Ge1 S6 Sn5, 2D slab by PBE0@PBE => calculated VBM–CBM gap 2.58 eV
In2Al3As5 (space group Cm), neutral In-on-Al antisite (site 3 of 3), 30-atom cell, from the pure elements by DFT-PBEsol => formation energy 0.52 eV
Pd2 Y3 Zn1 (space group #164) by PET-MAD-S 1.6 (machine-learned potential) => bulk elastic modulus 75 GPa
MoSi2-type Au2Al (space group #139), point defect Mn_Al, 1-in-9 replacement by MACE-MPA-0 (machine-learned potential) => substitution energy E_sub 0.56 eV
C1 N2 Nb2 W1 (space group #187), (11-20) facet, 4.4 Å thin film by r²SCAN+SOC (remark: doubtful: it includes the strain energy of another functional's geometry) => surface energy per unit area 3.02 J m-2
ordered Mg0.4Cd0.6S0.4Se0.6 (space group #8), point defect Cu_Mg (next to 1 S and 3 Se), 1-in-6 replacement by PBEsol+SOC (remark: doubtful) => net spin magnetic moment per cell 0.367 μ_B, largest local spin magnetic moment μ_spin 0.130 μ_B, magnitude of the largest atomic orbital magnetic moment 0.011 μ_B
Heusler MnCo2Sn, point defect W_Mn, 1-in-8 replacement by DFT-PBEsol => DOS within ~0.4 eV of E_F 0.474 states/eV per atom, near-E_F spin polarization 25.41 %, net spin magnetic moment per cell 39 μ_B, largest local spin magnetic moment μ_spin 3.273 μ_B
ZnWN2 (space group P63/mmc), (11-20) surface, 7.2 Å film by DFT (LDA) => workfunction 4.23 eV